Calculated properties

δ-GeS$_2$, v$_{S}$ center, crystallographic site 16d, x/a = 0, y/b = 0.25, z/c = 0.01 by r²SCAN+rVV10 with HSE06 band edges (remark: further charges may be stable) => E(0/+2) - E$_{VBM}$ 0.77 eV, E$_{CBM}$ - E(0/+2) 2.59 eV, E(−1/0) - E$_{VBM}$ 2.43 eV, E$_{CBM}$ - E(−1/0) 0.92 eV, E(−2/−1) - E$_{VBM}$ 3.04 eV, E$_{CBM}$ - E(−2/−1) 0.32 eV
K$_3$BAs$_2$ (001) (#15), top layer K, then As by r²SCAN+rVV10 => surface relaxation Δz of the outer K atoms (relative to the slab center, outward positive) -0.16 Å
cubic In$_2$O$_3$, Mo$_{In}$–Si$_{In}$ pair by PBE0 => binding energy (isolated defects minus complex) for Mo$_{In}^{•••}$ + Si$_{In}^{•}$ → (Mo$_{In}$-Si$_{In}$)$^{••••}$ -0.28 eV, binding energy (isolated defects minus complex) for Mo$_{In}^{••}$ + Si$_{In}^{•}$ → (Mo$_{In}$-Si$_{In}$)$^{•••}$ -0.04 eV, binding energy (isolated defects minus complex) for Mo$_{In}^{•}$ + Si$_{In}^{•}$ → (Mo$_{In}$-Si$_{In}$)$^{••}$ 0.00 eV
YbCrO3 (Pnma) by r2SCAN => heat of formation -2.99 eV atom⁻¹